DFT results

Task: estimate the HSE06 hybrid DFT result for oxygen-vacancy–sulfur complex near the interface of an amorphous SiO$_{2}$ film on amorphous InGaZnO$_{4}$ (depth in a-InGaZnO$_{4}$ = 0.7 Å, relative to interface 2) (remark: one site in one model; a metastable level; this method missed its lab check).
Answer: +1/0 trap level above the valence band edge of amorphous InGaZnO$_{4}$ 1.13 eV